Calculated properties

| Compound | Space group | Case | Method | Computed band gap [eV] | experiment |
|---|---|---|---|---|---|
| tetragonal Co8Si | I4/mmm | (110)-oriented surface, 15.6 Å thick film | r²SCAN | 0.0 | - |
| monoclinic Li10CuAgO8 | C2/m | - | evGW@r²SCAN | 4.7 | - |
| tetragonal MoIr | P4/mmm | (110)-oriented surface, 3.9 Å thick film | HSE | 0.0 | bulk MoIr (Pmma): band gap = 0 eV (a metal, no gap) |
| hexagonal Y3PdAl3Si2 | P-62m | - | HSEsol | 0.0 | - |
| cubic ScAuZnAl | F-43m | (110)-oriented surface, 9.1 Å thick film | MGGAC | 0.0 | - |
| hexagonal HfCu2 | P6/mmm | (11-20)-oriented surface, 10.6 Å thick film | r²SCAN | 0.0 | - |
| tetragonal W4Pt5Cu | P4/mmm | - | DFT-LDA | 0.0 | - |
| monoclinic ZnCdHg2Te4 | Cm | - | HSE | 0.7 | - |
| rhombohedral Li4ZnN2 | R-3m | (11-20)-oriented surface, 5.4 Å thick film | HSE | 2.0 | - |
| trigonal WMoC | P-3m1 | (10-10)-oriented surface, 10.5 Å thick film | HSE | 0.0 | - |
| trigonal InAl2P2Sb | P3m1 | (11-20)-oriented surface, 4.1 Å thick film | HSE12 | 2.7 | - |
| Ta2AuAl | - | (110) film, about 8 Å thick, with In for the outermost Al | HSE | 0.0 | - |